reaction Al(iPr-amd)(C2H5)* → Al(iPr-amd)* + C2H5* on Al-terminated Ni2Al3(10-11), iPr-amd: N,N'-diisopropylacetamidinate / r2SCAN+rVV10//rev-vdW-DF2 (remark: the same calculation in rev-vdW-DF2 missed its lab check; the barrier may be far too high, as the top wasn't joined to the reactant; no saddle, as the path falls straight to the products) / top of the proposed energy profile, referenced to the adsorbed reactant: 1.04 eV
gaseous VH(OEt)2, name: diethoxohydridovanadium / ωB97M-V//ωB97X-D3(BJ) (remark: not checked against measurements) / adiabatic ionization energy: 7.42 eV
NbAl3 (niobium trialuminide) [I4/mmm], Co impurity, Δμ_i ≤ 0 and vacancy E_f ≥ 0 as the only bounds on the rich limits, no limits from other compounds / PBEsol on r2SCAN geometries (remark: the same calculation in r2SCAN missed its lab check) / Q (V_Al mechanism, equilibrium, Nb-rich, from the most stable site): 3.16 eV / equilibrium E_a for Al-vacancy-assisted diffusion from the ground-state site, Al-rich: 5.02 eV
a-GaZnO (Ga:Zn = 1:2), Zn atom (with a share of the trapped electrons; neighbours O at 1.92, 2.02 and 2.26 Å; nearest metal Ga at 2.38 Å; 4.93 Å from the defect) at an O vacancy holding one H (charge -1; as H on metal; the missing O was bonded to 1 Ga and 2 Zn; nearest metals Zn at 1.3 Å, Zn at 2.0 Å, Ga at 2.7 Å, Ga at 3.2 Å and Ga at 3.4 Å) / HSE06 ΔSCF on r2SCAN geometries (remark: not checked against measurements; a learned potential made the glass; metals trap two of the electrons, and in HSE06 such forms are almost never as stable as charge +1; without the cell's charged background, about 0.2 eV higher per unit of positive charge) / Zn 2p XPS binding energy shift vs. the mean over Zn atoms in the defect-free film: -0.32 eV
diamond-cubic Ge [Fd-3m], Te on Ge's site, neutral, 1e20 defects/cm³ / PBEsol (partly with r2SCAN force constants) + T-matrix and Boltzmann transport (remark: the same calculation in r2SCAN missed its lab check; from a small supercell, whose images affect the defect strongly; the host's gap nearly or wholly closes in this functional; the force constants are rough) / κ_lat(200 K): 48.3 W/m·K / κ_lat(400 K): 26.2 W/m·K / κ_lat(600 K): 17.7 W/m·K
β-Si3N4(0001) slab with 6.0 NH2 and 6.0 NH surface sites per nm², reaction N-H* + SiH2(NMe2)2 → N-SiH2(NMe2)* + HNMe2 (first ligand exchange), lateral cell size 1.50 nm² / HSE06-D3(BJ)//r2SCAN+rVV10 (remark: r2SCAN+rVV10 missed its lab check on barriers; a higher saddle may lie on the way) / forward barrier from the adsorbed state: 1.13 eV / E_TS relative to the separated reactants: 0.53 eV / E(TS) − E(adsorbed products): 1.25 eV / overall E_a (max. rise from any state to a later state, incl. desorption): 1.13 eV
hexagonal boron nitride, C–Be defect pair (C_{N}–Be_{B}), at the measured lattice, charge +1, spin 1/2, about Cs symmetry, nucleus: N with 3 B at 1.44 to 1.45 Å, 2.48 Å from the atom with the most spin, mean of 2 alike / PBEsol on HSE06 geometries / isotropic ¹⁴N hfcc: 2.44 MHz / dipolar hyperfine coupling T of ¹⁴N (A∥ = A_iso + 2T): 1.32 MHz / e²Qq/h (¹⁴N): -0.22 MHz / net unpaired spin inside the atomic Voronoi polyhedron: 0.023 electrons
adlayer of atomic Al on Al-terminated D023-ZrAl3(110), lateral cell area: 1.47 nm² / r2SCAN+rVV10//rev-vdW-DF2 (remark: not checked against measurements; lies above a mixture of thinner and denser layers in rev-vdW-DF2) / mean energy of formation per adsorbate from Al(s) at 4.1 per nm²: 0.14 eV / mean energy of formation per adsorbate from Al(s) at 6.1 per nm²: 0.14 eV / mean energy of formation per adsorbate from Al(s) at 8.2 per nm²: 0.09 eV / mean energy of formation per adsorbate from Al(s) at 10.2 per nm²: 0.08 eV / mean energy of formation per adsorbate from Al(s) at 12.2 per nm²: 0.05 eV / mean energy of formation per adsorbate from Al(s) at 14.3 per nm²: 0.07 eV